Cd3PbS2Te2 (R3m) was studied in r²SCAN+rVV10, where its volume equals 31.5 Å³ per atom. Within SevenNet-l3i5 (machine-learned potential), ScSeS (P-1) is found to have an energy of formation of -1.48 eV per atom. Y6Al3O2 (I4/mmm) was studied in SevenNet-l3i5 (machine-learned potential), where its elastic constant C44 equals 9.79 GPa, its Poisson's ratio (Hill average) equals 0.376, its longitudinal speed of sound in a polycrystal equals 4.956 km/s, its transverse speed of sound in a polycrystal equals 2.212 km/s and its elastic Debye temperature equals 258.6 K. Cs2BaPb2Te4 (C2/m) was studied in GW (G0W0@HSE06), where its calculated band gap equals 1.68 eV. Within HSE06, hcp Ru (P63/mmc) (+1.6% biaxial strain in the (0001) plane, other dimensions held) is found to have a density of states within about 0.2 eV of the Fermi level of 0.596 states/eV per atom, a mean Fermi velocity of 8.965 10⁵ m/s, an energy relative to the unstrained cell of 16.37 meV/atom and a mean in-plane stress, positive in tension of 12.48 GPa. U2N2Te (I4/mmm) (+1.8% shear strain between [100] and [001]) was studied in LDA, where its density of states within about 0.2 eV of the Fermi level equals 1.699 states/eV per atom, its spin polarisation near the Fermi level equals 94.23 % and its largest spin moment on one atom equals 1.453 μB. BaAlBr6 (Fm-3m) was studied in AM05, where its volume equals 45.2 Å³ per atom. Within PBEsol, SrHg4Ge3 (P4/mmm) is found to have an energy of formation of -0.16 eV per atom. MgLa2Te4 (R-3m) was studied in r²SCAN+rVV10, where its energy of formation equals -1.49 eV per atom. tetragonal BaTiO3 (P4mm) (-2.4% uniaxial strain along [110]) was studied in HSE06, where its calculated band gap equals 3.18 eV. As measured, unstrained BaTiO3 (tetragonal, P4mm) has a band gap of 3.3 eV. Within PET-OMat-S (machine-learned potential), MgCd2Hg2Te5 (Imm2) (biaxial ε∥ = +4.5%, (001) plane) is found to have an energy relative to the unstrained cell of 14.96 meV/atom and a mean in-plane stress, positive in tension of 1.374 GPa. Ti3Fe2Ag (P4/mmm) was studied in EAM (force field), where its lowest optical phonon at the zone centre (negative if imaginary) equals 85.33 cm⁻¹. Fe5Co2Ni5 (C2/m) was studied in PBEsol+DMFT, where its largest lasting moment of a d shell in the paramagnet equals 2.050 μB and its largest instantaneous moment of a d shell equals 2.486 μB. Mn2Fe5Pd (Imm2) was studied in MACE-MPA-0 (machine-learned potential) (remark: not the ground state), where its shear modulus (Hill average) equals 60.99 GPa, its Young's modulus (Hill average) equals 157.8 GPa, its Poisson's ratio (Hill average) equals 0.294, its longitudinal speed of sound in a polycrystal equals 4.881 km/s, its transverse speed of sound in a polycrystal equals 2.639 km/s and its elastic Debye temperature equals 385.7 K. Within PET-OMat-S (machine-learned potential), Cs2RbKCd4Sb4 (C2/m) (P = 4 GPa) is found to have a volume of 33.4 Å³ per atom. Ba2SrAg3In9 (Fmm2) was studied in rev-vdW-DF2 (remark: doubtful: it includes the strain energy of another functional's geometry), where its energy of formation equals -0.36 eV per atom.